Q: What does HSE06 give for the (110) face of cubic FeCoGaSi [F-43m] (3.9 Å thick layer) (remark: doubtful: it includes the strain energy of another functional's geometry)?
A: The surface energy is 0.60 J/m².

Task: estimate the LDA result for the (11-20) face of rhombohedral RbLi2BiCl6 [R-3] (13.1 Å thick layer) (remark: doubtful: it includes the strain energy of another functional's geometry).
Answer: surface energy 0.22 J/m²

Task: estimate the r2SCAN+D3(BJ)-ATM result for the (010) face of orthorhombic SrSiO3 (strontium metasilicate) [Pna2_1] (22.5 Å thick layer).
Answer: surface energy 0.70 J/m²

Task: estimate the r2SCAN+rVV10 result for the (11-20) surface of BeZnTe2 [P3m1] (4.1 Å film).
Answer: surface energy 0.36 J/m²